Calculated properties

GaAlF6 (R-3); DFT (r2SCAN); net moment: 0.00 μB per atom
AcMg2Pd2 (I4/mmm); DFT (r2SCAN); net moment: 0.00 μB per atom